DFT results

At the LAK level, InGa3P4 in R3m shows a me* of 0.21 m_0.
According to GGA-PBE, ordered In0.8Al0.2P in Imm2 ((100) plane strained biaxially by -0.8%) has a me* of 0.08 m_0.
At the PW91 level, ScInAlN3 in I4mm (remark: doubtful) shows a me* of 0.32 m_0.
According to GGA-PBE, SnO2 in P3221 has a me* of 0.32 m_0. Measurements on SnO2 (P42/mnm) find an electron mass of 0.3 m_e (density-of-states).
At the DFT-LDA level, wurtzite zinc(II) oxide (under uniaxial strain of +2% in the [1-100] direction) shows a me* of 0.15 m_0. As measured, unstrained ZnO (wurtzite, P63mc) has an electron mass of 0.24 m_e.
According to r2SCAN+D3(BJ), ordered GaSe0.5S0.5 in R3m (strained +1.12% in shear between [1-100] and [0001]) (remark: doubtful) has a me* of 0.40 m_0.
At the r²SCAN level, a sheet of ordered In0.5Ga0.5Se shows a me* of 0.17 m_0.
At the DFT-LDA level, ordered GaP0.5As0.5 in Pm ((010) plane strained biaxially by -1.2%) shows a me* of 0.35 m_0.
At the r²SCAN level, high-temperature clinoenstatite (magnesium metasilicate) in C2/c shows a me* of 0.41 m_0.
At the GGA-PBEsol level, GaAlO3 in Cm ((100) plane strained biaxially by -1.6%) shows a me* of 0.32 m_0.
At the GGA-PBEsol level, lutetium(III) sulfide in R-3c (under uniaxial strain of +2% in the [11-20] direction) (remark: doubtful) shows a me* of 0.93 m_0.
At the GGA-PBEsol level, Al3PAs2 in Imm2 (remark: doubtful) shows a me* of 0.31 m_0.
At the GGA-PBEsol level, CsPbBrCl2 perovskite in P4/mmm shows a me* of 0.20 m_0.
According to r2SCAN+D3(BJ), β-Li2SO4 in P21/c (-1.5% uniaxial strain along [010]) has a me* of 0.63 m_0.
At the GGA-PBE level, Ga2AlP2As in P3m1 shows a me* of 0.10 m_0.
According to GGA-PBE, ScLuTa2O8 in P2 (remark: doubtful) has a me* of 1.96 m_0.